Computed values

* 2H-WSSe (P63mc): optB88-vdW mean atomic volume 20 A^3/atom